Computed values

With DFT (r2SCAN), we obtain for monoclinic CmPS3 (space group P2_1/m, no. 11) a cell volume per atom of 20.7 A^3/atom. With r2SCAN+rVV10, we obtain for Hf2Te5 (space group C2/m) a cell volume per atom of 31.9 A^3/atom. Calculations on hexagonal TaFe2 intermetallic (space group P6_3/mmc, no. 194) with DFT (r2SCAN) yield a cell volume per atom of 13.5 A^3/atom. With r2SCAN+rVV10, we obtain for triclinic PdTiS2 (palladium titanium sulfide) (space group P-1, no. 2) a cell volume per atom of 17.3 A^3/atom. Calculations on YB (space group Cmcm) with DFT (r2SCAN) yield a cell volume per atom of 18.3 A^3/atom. With DFT (r2SCAN), we obtain for monoclinic YCu2Si (yttrium copper silicide) (space group P2_1/m, no. 11) a cell volume per atom of 16.8 A^3/atom. With r2SCAN+rVV10, we obtain for CuCF6 (space group P21) a cell volume per atom of 12.5 A^3/atom. With r2SCAN+rVV10, we obtain for Hf6AlP2 (space group Pnnm) a cell volume per atom of 19.1 A^3/atom.